1. Mg3TeSe2 [Immm], +1% biaxial strain in the (010) plane: DFT (PBEsol) V/N 22.4 Å3/atom